Computed values

When SnCl2F2 (I4/mmm) is calculated with r2SCAN+rVV10, the shear modulus is 17 GPa and the Young's modulus is 43 GPa.